When the Si–O bond-breaking reaction of the SiO₂ model cluster Si(OSiH₃)₃-OH with HF and H₃PO₄ in water (1 M pre-complexed etchant, +3 explicit H2O, associative route) is calculated with LC-ωPBE-D3(BJ)/SMD//B3LYP-D4 (remark: this method missed its lab check; in ωB97M-V/SMD it lies below a neighboring minimum, so is no barrier from that side), the free energy of the hydrogen-transfer transition state TS2 with respect to the isolated reactants at 25 °C is 38.3 kJ mol⁻¹ and the ΔG‡ of TS3 (step with 2 H transfers) with respect to the separated reactants at 25 °C is 36.6 kJ mol⁻¹.